{"formula": "HfTiCSi", "sg": "Pmc2_1", "case": "substitutional S impurity at the C site, 1 in every 8 substituted", "xc": "DFT-PBE", "near-Fermi-level density of states (DOS, window half-width ≈ 0.4 eV) [states/eV per atom]": 0.402}
{"formula": "Cr2WMoN4", "sg": "P3m1", "case": "substitutional Ti impurity at the Mo site, 1 in every 4 substituted", "xc": "DFT-PBEsol", "remark": "doubtful: it includes the strain energy of another functional's geometry", "substitutional energy [eV]": -2.49}
{"formula": "GdS", "sg": "Fm-3m", "xc": "PBE+D4+U", "remark": "not the ground state", "net magnetization [μB/atom]": 3.55}
{"formula": "W2CrMoO12", "sg": "Cm", "xc": "DFT (LDA)", "remark": "doubtful: it includes the strain energy of another functional's geometry", "formation energy from the elements [eV per atom]": -2.19}
{"formula": "InGa3Se4", "sg": "P3m1", "case": "substitutional Sb impurity at the Se site (site 3 of 4), 25% Sb-doped, under -1% (0001) epitaxial strain", "xc": "PBE+D3(BJ)", "cell parameter a [Å]": 3.795, "lattice constant c [Å]": 16.74, "mean dopant-site bond length (CN = 3) [Å]": 2.902, "relative change in volume per atom [%]": 3.568}
{"formula": "BaSnS2", "sg": "P21/c", "case": "(010) surface, 12.0 Å film", "xc": "HSE06@PBE", "calculated band gap [eV]": 2.41, "experimental value": "bulk BaSnS2 (monoclinic, P21/c): band gap 2.4 eV"}
{"formula": "In4AlN2Sb3", "sg": "Cm", "case": "substitutional Se impurity at the Sb site (next to 4 In), 1 in every 9 substituted", "xc": "DFT-PBE", "substitutional energy [eV]": -1.33}
{"formula": "Sb4S3Te3", "sg": "P-1", "case": "neutral interstitial S, relative to the pure elements, supercell of 30 atoms", "xc": "WC", "remark": "doubtful: it includes the strain energy of another functional's geometry", "defect formation energy [eV]": 2.19}
{"formula": "In5GaPSb4As", "sg": "Cm", "xc": "SevenNet-l3i5 (machine-learned potential)", "polycrystalline shear modulus in the Voigt-Reuss-Hill approximation [GPa]": 16.84, "VRH-averaged elastic modulus E [GPa]": 44.55, "maximum zone-centre phonon frequency ω_max of the modelled cell [1/cm]": 306.2, "mixing energy relative to In5GaPSb5 and In5GaPAs5 in the Cm structure [meV/atom]": 0.004}
{"formula": "BiSbI6", "sg": "R3", "case": "2D slab, 2 monolayers", "xc": "r²SCAN+D3(BJ)", "CBM depth below vacuum [eV]": 3.87}
{"formula": "CeRhAs", "sg": "Pnma", "case": "(010) surface, 6.5 Å film", "xc": "DFT (LDA)", "surface energy per unit area [J/m²]": 1.51}
{"formula": "HfSnZr2O6S2", "sg": "Fmm2", "case": "substitutional Nb impurity at the Zr site, 1 in every 4 substituted", "xc": "DFT-PBEsol", "remark": "doubtful", "substitutional energy [eV]": 2.69}
{"formula": "WMo6", "sg": "C2/m", "xc": "PET-OMat-S (machine-learned potential)", "formation energy from the elements [eV per atom]": 0.00}
{"formula": "orthorhombic indium monosulfide(001) surface", "case": "d_slab = 7.9 Å", "xc": "DFT-PBEsol", "ionization potential [eV]": 5.56}
{"formula": "K2PtH4(100) surface", "sg": "I4/mmm", "case": "d_slab = 8.5 Å", "xc": "DFT-PBEsol", "ionization potential [eV]": 4.99}
{"formula": "SiGe", "sg": "Cm", "xc": "DFT-r2SCAN", "calculated largest spacing between adjacent energy levels near the Fermi level [eV]": 0.352, "calculated energy gap between occupied and unoccupied states [eV]": 0.352, "experimental value": "Si0.5Ge0.5 (alloy, amorphous): optical gap 1.45 eV (film, hydrogenated a-Si,Ge:H, about 50 at.% Ge, glow discharge, Tauc plot)"}